First-principles data

ωB97X-D3(BJ) run on reactant complex of the gas-phase oxidative addition Rh(EtCp)(CO) + PH3 → RhH(EtCp)(PH2)(CO), spin multiplicity 1 finished: scissile P–H bond distance = 1.41 Å, P-H MBO (bond broken on reaction) = 0.93, Rh-P bond distance (bond that forms during the reaction) = 2.21 Å, Rh-P MBO (bond formed on reaction) = 0.92, Rh-H bond distance (bond that forms during the reaction) = 3.16 Å, Rh-H MBO (bond formed on reaction) = 0.00